When ThSbI (space group Pmmn) is calculated with optB86b-vdW, the net spin moment is 0.00 μB per atom.
We ran r2SCAN meta-GGA on the (0 1 0) face of HfTi2O6 (space group Pbcn) and found that its ionization potential is 7.36 eV.
We ran r2SCAN meta-GGA on the (1 3 1) face of Ta5W4B2 (space group Cmmm) and found that its surface energy γ is 3.36 J m-2.
When FePt2TaO8 (space group Immm) (temperature: 300) is calculated with HSE06 hybrid DFT, the HSE06-BTE ratio of four-phonon to total scattering for heat-conducting modes at room temperature is 5.3 % and the HSE06 BTE mean free path Λ50 at 50% thermal conductivity accumulation at room temperature is 103.2 nm.
When ZnIn6SiAs2Se9 (space group P3m1) is calculated with r2SCAN+rVV10, the rigidity modulus is 15 GPa and the Young modulus is 39 GPa.
When CaTiPd2Bi2 (space group I-42d) is calculated with r2SCAN meta-GGA, the formation energy is -0.65 eV atom⁻¹.
We ran r2SCAN meta-GGA on RhSn (space group Pnma) and found that its density ρ is 9.81 g cm⁻³, its E_compound − E_competing phases is -58 meV atom⁻¹, its cohesive energy per atom is 4.84 eV atom⁻¹ and its density of states at the Fermi energy is 0.39 per eV per atom.
When ordered Zr4B6Se0.5S0.5 (space group P-6m2) is calculated with r2SCAN meta-GGA, the net spin moment is 0.00 μB per atom.